DFT results

The reaction [C2H2N3]H* + Ru(EtCp)2 → [C2H2N3]Ru(EtCp)* + EtCpH (Ru(EtCp)2 = bis(ethylcyclopentadienyl)ruthenium) at a full inhibitor layer of 1,2,4-triazole (bound by triazole → C2H3N3*; 3.8 per nm²), less one molecule per cell, on bare Ru(0001) (1.57 nm² cell) was studied in r2SCAN+rVV10 (remark: not checked against measurements; the separated products may be too high), where its energy of the separated products relative to the separated reactants equals 0.38 eV.
Within DFT-r2SCAN, an O atom (bonded to 2 In and 1 Ga; 3.05 Å from the defect) at an O vacancy (charge +2; the missing O was bonded to 2 In and 2 Zn; nearest metals Zn at 2.3 Å, In at 2.5 Å, Zn at 3.1 Å, Ga at 3.3 Å and In at 3.3 Å) in underdense amorphous InGaZnO4 of density 5.24 g/cm³ (remark: such values missed their lab check; a learned potential made the glass) is found to have a ¹⁷O C_Q of 5.43 MHz and a quadrupole asymmetry parameter η of 0.14.
The reaction O-H* + Mo(NMe2)4 → O-Mo(NMe2)3* + HNMe2 (Mo(NMe2)4 = tetrakis(dimethylamido)molybdenum) at a full inhibitor layer of bis(dimethylamino)dimethylsilane (bound by SiMe2(NMe2)2 + H* → SiC4H12N* + C2H7N; 1.8 per nm²), less one molecule per cell, on amorphous Al2O3 surface bearing 7.2 OH groups per nm² (slab cell with a surface area of 1.11 nm²) was studied in HSE06-D3(BJ)//r2SCAN+rVV10 (remark: not checked against measurements; its electronic state is in doubt; one patch of a glass that a learned potential made; the slab has a lower form), where its energy of the separated products relative to the separated reactants equals -0.44 eV.
the aqueous conversion of [Pb(C6H4N3)(H2O)5]⁺ (roughly pentagonal pyramidal, singlet, ligand bound by 1 ring N) to [Pb(C6H4N3)(H2O)3]⁺ (seesaw, singlet, ligand bound by 1 ring N) (balanced by liquid water; ligand, in any protonation state: benzotriazole) was studied in LC-ωPBE-D3(BJ)/SMD//B3LYP-D4 with no outer waters (remark: not checked against measurements), where its ΔG⦵ at 25 °C equals -20.6 kJ/mol.
the second transition state in the aqueous cleavage of the Si-N bond of Si(NH2)3-NHCH3 (a cluster model of SiCN) by HF2⁻ (3 further explicit waters, etchant at 1 mol/L, associative path; at this point: Si-N breaks) was studied in B3LYP-D4/C-PCM, where its Si–N(leaving group) distance equals 2.924 angstrom and its magnitude of the imaginary frequency ν‡ equals 42 1/cm.
amorphous In-Ga-Zn oxide (In:Ga:Zn = 5:1:6) (defect-free) was studied in LAK ΔSCF on r2SCAN geometries (remark: such values missed their lab check; a learned potential made the glass), where its change in the mean binding-energy difference O 1s less In 3d (relative to crystalline In2O3, highest of 4 quenched samples) equals -0.01 eV, its 1σ of Δ⟨EB(O 1s) − EB(In 3d)⟩ over 4 quenched samples equals 0.03 eV, its change in the mean binding-energy difference O 1s less Zn 2p (relative to crystalline ZnO, mean over 4 quenched samples) equals -0.45 eV, its change in the mean binding-energy difference O 1s less Zn 2p (relative to crystalline ZnO, lowest of 4 quenched samples) equals -0.50 eV, its change in the mean binding-energy difference O 1s less Zn 2p (relative to crystalline ZnO, highest of 4 quenched samples) equals -0.36 eV and its 1σ of Δ⟨EB(O 1s) − EB(Zn 2p)⟩ over 4 quenched samples equals 0.06 eV.
Within HSE06 band edges on the r2SCAN+rVV10 line-up, a zero-bias junction of FE ZrO2(001) (Pca2_1) with C-terminated TaC(111) on both sides (8 cation layers, rock-salt TaC strained to match the film, abrupt interfaces, single domain, polarization referenced to cubic fluorite) (remark: this method missed its lab check; an electrode reconstructed) is found to have an EC − EF at the interface that the polarisation points away from of 2.43 eV, a conduction-band offset from the electrode Fermi level (P toward the interface) of 2.44 eV, a p-type Schottky barrier with polarisation pointing away from the interface of 3.17 eV and an EF − EV at the interface that the polarisation points towards of 3.16 eV.
Within DFT-PBEsol, W self-diffusion along the Σ11 (113)[1-10] symmetric tilt grain boundary in bcc W (remark: the same calculation in r2SCAN missed its lab check) is found to have an Ea along [1-10], with any defect formation energy included of 2.57 eV, an Ea along [33-2], with any defect formation energy included of 3.07 eV and a minimum activation energy over directions, referenced to bulk diffusion of -2.58 eV.
Within r2SCAN+rVV10, tetrakis(dimethylamido)hafnium adsorbed on a full inhibitor layer of aniline (bound by aniline → C6H6N* + ½ H2; 4.3 per nm²), less one molecule per cell, on clean NiAl(110) (slab cell with a surface area of 0.92 nm²) (remark: crowded by its periodic images) is found to have a shortest Hf–H distance between the molecule and an inhibitor (Hf in the molecule, H in the inhibitor) of 3.15 angstrom, a z(Hf, precursor) − z(top heavy atom, undisturbed layer) of 2.4 angstrom and a Bader charge of the adsorbate of 0.01 e.
Within TASK on r2SCAN geometries, 4H-SiC (space group P6₃mc) in which Ga replaces 2.78% of the C atoms (1.3×10²¹ cm⁻³) (r2SCAN cell dimensions of the dopant-free crystal, periodic neutral dopants, h site 4-fold coordinated by Si, local point group 3m, spin-orbit effects excluded) (remark: not checked against measurements; another form is close in energy, and other methods may prefer it; the valence band edge is ill-defined) is found to have a calculated mean energy of the third-lowest minority-spin impurity band in the gap (above the valence band edge) of 1.49 eV, a calculated bottom of the third-lowest minority-spin impurity band in the gap (above the valence band edge) of 1.12 eV, a calculated top of the third-lowest minority-spin impurity band in the gap (above the valence band edge) of 1.79 eV, a filling of the third-lowest minority-spin impurity band in the gap of 23 %, a share on Ga of the third-lowest minority-spin impurity band in the gap of 31 % and a share on Ga's neighbors of the third-lowest minority-spin impurity band in the gap of 25 %.
the aqueous cleavage of the Si-N bond of Si(NHSiH3)2F-NHSiH3 (a cluster model of silicon nitride) by F⁻ (3 further explicit waters, etchant at 1 mol/L, associative path) was studied in ωB97M-V/SMD//B3LYP-D4 (remark: this method missed its lab check), where its Gibbs energy change ΔG for forming the prereaction complex from the separated reactants at 25 °C equals 23.5 kJ/mol, its ΔG_TS1 referenced to the separate reactants (Si–O bond making and H transfer, T = 25 °C) equals 65.4 kJ/mol, its free energy of intermediate 1 (adduct) at 25 °C with respect to the separated reactants equals 40.4 kJ/mol, its G_rel of the 2nd TS (2 H transfers, T = 25 °C, zero at isolated reactants) equals 72.5 kJ/mol, its Gibbs free energy of the second intermediate (adduct) relative to the separated reactants at 25 °C equals 32.5 kJ/mol and its G(TS3, Si-F forming) − G(separated reactants) at 25 °C equals 76.5 kJ/mol.
Within PBEsol on r2SCAN geometries, copper diffusion by exchange with a vacancy in Ti2AlC (P6_3/mmc) (Al-site substitutional–vacancy pair, vacancy also on the Al site) (remark: not checked against measurements; activation energies built on it missed their lab check) is found to have a barrier to migration parallel to the (001) plane of 0.93 eV and a highest saddle-point energy for solute jumps, relative to the most stable solute–vacancy pair of 0.38 eV.
the reaction Al(CH3)2Cl* → Al(CH3)2* + Cl* on Al-terminated θ-CuAl2(001) precovered with 2.2 acac per nm² (1.83 nm² cell, acac: acetylacetonate) was studied in harmonic transition-state theory on rev-vdW-DF2 (remark: this method missed its lab check on clean surfaces' barriers; the surface itself rearranges; the layer has a lower arrangement that the search missed; the saddle has no imaginary mode on a rigid slab; may be too fast, as any rise to the separated fragments isn't counted), where its log10 of the forward rate coefficient in s⁻¹ at 200 °C equals 4.1, its log10 of the forward rate coefficient in s⁻¹ at 300 °C equals 5.5 and its log10 of the forward rate coefficient in s⁻¹ at 400 °C equals 6.5.
AlH(CH3)2 adsorbed on Al-terminated RuAl(100) was studied in rev-vdW-DF2, where its shortest Al_ads–Al_surf distance equals 2.59 angstrom, its minimum bond length from adsorbed-species aluminum to surface ruthenium equals 2.64 angstrom, its minimum bond length from adsorbed-species carbon to surface aluminum equals 2.32 angstrom, its minimum bond length from adsorbed-species hydrogen to surface aluminum equals 1.75 angstrom, its maximum Al–C bond distance in the adsorbate equals 2.10 angstrom and its internal Al-H bond length of the adsorbate equals 1.76 angstrom.
gaseous MoCl4(NH2) (name: amidotetrachloromolybdenum) was studied in ωB97M-V without VV10//ωB97X-D3(BJ), where its permanent dipole moment (PDM) equals 2.51 D.
a substitutional Br impurity at a lattice site 2.3 Å beneath the (111) surface of Pt was studied in RPBE on rescaled rev-vdW-DF2 geometries (remark: the same calculation in rev-vdW-DF2 missed its lab check on pure metals), where its E_sub (Br from HBr(g) − ½H2(g), Pt to Pt(s)) equals 3.15 eV and its ΔE_seg (this site minus the equivalent site at 4.6 Å depth) equals -0.31 eV.
Within rev-vdW-DF2//PBE0-D3(BJ), the gas-phase reaction Al(CH2CHCH2)(CH3)2 → Al(CH3)2 + CH2CHCH2 (remark: not checked against measurements) is found to have an enthalpy of reaction at 298 K of 267.9 kJ/mol.
Within DFT-r2SCAN, Cu on Ir's site in Ir (Fm-3m) is found to have a QTAIM atomic charge q(Cu) of 0.39 e, a magnetic moment on the Cu atom of 0.0 Bohr magnetons, a trace of the relaxation volume tensor of -1.9 Å3 and a shortest copper-iridium distance of 2.71 angstrom.
Within RPBE//rev-vdW-DF2, H/MoSi2(10-11) (atomic adlayer, Si-terminated hexagonal-phase substrate) (lateral cell area: 1.07 nm²) (remark: not checked against measurements; lies above a mixture of thinner and denser layers in rev-vdW-DF2) is found to have an average formation energy per adsorbate at a coverage of 9.4 nm⁻², relative to gas-phase H2 of -0.13 eV.
Within DFT-HSE06, H interstitial in amorphous In-Ga-Zn-O (In:Ga:Zn = 3:1:2) (remark: a learned potential made the glass; probably too shallow; leaves out levels buried in the valence band) is found to have a standard deviation among sites of the filled Kohn-Sham level of hydrogen, charge state -1 of 0.20 eV.
Within DFT-r2SCAN, monoclinic P21/c HfO2 with Zr replacing 25% of the cations, the Zr filling neighbouring cation planes one after another, normal to the polar phase's c axis (supercell of Hf24Zr8O64, σij = 0 for all components) is found to have a mean static dielectric constant at fixed strain of 18.2, a lowest principal clamped static permittivity ε^S of 15.0, an intermediate principal static κ at fixed strain of 18.9 and a highest principal component of the static clamped-strain permittivity of 20.8.
Within ωB97X-D3(BJ), gaseous W(N(CH3)2)F5 is found to have an electric dipole magnitude of 5.59 D.
Within r2SCAN+rVV10, the rock-salt polymorph of BaO (stress-free, space group Fm-3m) (remark: not checked against measurements) is found to have an O weight at the valence band maximum (VBM) of 0.85, a Ba weight at the valence band maximum (VBM) of 0.15 and a proportion of the conduction band edge derived from barium states of 0.97.
The Ba_Sc defect in ScAl7N8 (Cm) (ordered phase of the alloy) was studied in DFT-HSE06 (remark: not checked against measurements), where its zero-phonon line energy E_ZPL for capture of an electron by the defect with charge 0 equals 3.49 eV, its relaxation energy E_rel (electron capture, initial charge 0) equals 0.86 eV, its avg. phonon energy (e⁻ capture at q = 0) equals 69 meV, its lower bound on the Huang–Rhys factor S for electron capture in charge state 0 equals 12.5, its classical NMP barrier (e⁻ capture, initial charge state 0) equals 2.02 eV and its vertical emission energy for radiative electron capture by the 0 state equals 2.63 eV.
F on O's site next to Si on Hf's site in HfZrO4 (Pc) (an ordered alloy, in its lowest form at each charge) was studied in DD-r2SCAN (remark: not checked against measurements), where its minimum eigenvalue of the elastic dipole tensor P(q = -1), electron chemical potential at the VBM (positive for a defect that expands the host) equals 1.2 eV, its median eigenvalue of Pij for q = -1 and EF = Ev (positive = lattice expansion) equals 13.5 eV and its maximum eigenvalue of the elastic dipole tensor Pij for q = -1 and EF = E_VBM (positive = expansive) equals 16.4 eV.
the fcc Rh(111)/F/fcc Rh(111) junction with 7.1 F atoms per nm² (bottom-to-top order, close-packed directions parallel, both leads aligned) was studied in DFT-r2SCAN (remark: an idealized interface), where its mean Bader charge of the interlayer's F atoms equals -0.63 e and its shortest fluorine-rhodium distance equals 2.02 angstrom.
Within DFT-HSE06, interstitial arsenic (As_i) diffusion in α-quartz germanium dioxide (path: the lowest for long-range travel along one line, charge +3) (remark: a rival form or path lies close; not checked against measurements) is found to have a lowest principal component of the activation elastic dipole tensor, transition state minus the orientation average of the ground state (positive if the crystal expands) of -3.1 eV, a middle eigenvalue of ΔP = P_saddle − ⟨P_ground state⟩, with ⟨ ⟩ the average over orientations (positive for lattice expansion) of -0.8 eV and a maximum eigenvalue of the elastic dipole difference P_saddle − ⟨Pgs⟩, with ⟨ ⟩ the average over orientations (positive = expansive) of 1.3 eV.
Within HSE06+rVV10 on r2SCAN+rVV10 geometries, lone antimony adatom on suspended monolayer graphene with a carbon monovacancy (remark: not checked against measurements) is found to have an out-of-plane migration barrier through the layer from the landing site of 5.58 eV.
atomic Cl adsorbed on bare monoclinic ZrO2(001) (coverage 0.93 per nm²) was studied in r2SCAN+rVV10 (remark: the surface is metastable, as it has a lower form; a bond of the surface opens), where its surface deformation energy equals 2.63 eV, its interaction energy of adsorbate and substrate frozen in their adsorbed geometries equals -4.92 eV, its dispersion component of the adsorption energy from the nonlocal correlation functional equals -0.19 eV, its ΔZPVE upon adsorption equals 0.03 eV and its ω_max of the adsorbate (harmonic) equals 312 1/cm.
Within harmonic transition-state theory on rev-vdW-DF2, SiClF2(a) → SiF2(a) + Cl(a) on NiSi(111)-Ni/Si (remark: this method missed its lab check on barriers) is found to have a log10 of the forward rate coefficient in s⁻¹ at 200 °C of 10.2, a log10 of the forward rate coefficient in s⁻¹ at 300 °C of 10.7, a log10 of the forward rate coefficient in s⁻¹ at 400 °C of 11.0 and a base-10 logarithm of the per-site reverse rate constant in s⁻¹ at 300 °C and unit coverages of 6.5.
the reaction WF3(NH2)(g) + e⁻ → WF2(NH2)⁺(g) + F(g) + 2e⁻ was studied in r2SCAN-D4//ωB97X-D3(BJ) (remark: not checked against measurements; a ground state's spin is unsure), where its thermochemical threshold at 0 K equals 12.93 eV.
Within DFT-r2SCAN, Zr on Y's site in cubic Y2O3 (Ia-3) (charge +1, on the Y site with 6 O at 2.25 to 2.33 Å) (remark: such values missed their lab check, which had only other elements) is found to have an initial-state Y 3d core-level binding-energy shift relative to the perfect crystal, averaged over 6 atoms 3.5 Å from the defect center of 0.34 eV and an initial-state Y 3d BE shift vs. pristine bulk (one atom, 4.0 Å from defect center) of 0.28 eV.